Computed values

Compound  Symmetry  Case  Theory  Remark  Result
Mn2La2CGe2  C2/m, monoclinic  -  TM  doubtful: the average over energy may be far from the value at the Fermi level itself, and can even change the other way  average DOS within approximately ±0.2 eV of the Fermi level 0.911 states/eV per atom
ordered Zr0.5Ti0.5Ir3  Fm-3m, cubic  +0.8% uniaxial strain along [001]  r²SCAN  -  theoretical density 17.90 g/cm3; mean nearest-neighbour (NN) spacing 2.758 Å; d_min(Ir–first shell) 2.758 Å; longest Ir bond length in the first coordination shell 2.773 Å; avg. transverse strain ε_T -0.264 %
ZnCd3Se2Te2  R3m, rhombohedral  -  LDA  -  shear modulus (VRH average) 15.69 GPa; E_VRH 43.20 GPa; C11 84.17 GPa; C12 47.02 GPa; C13 43.23 GPa
C16H4Br4N4  P-1  +2.4% biaxial strain in the (100) plane  HSE06+D3  -  theoretical smallest valence-to-conduction band gap at the same k-point 2.397 eV; direction-averaged hole mass m_h (harmonic mean) 1.565 m0; E_strain 0.885 meV per atom; average of the two in-plane principal stresses (tension taken as positive) 0.420 GPa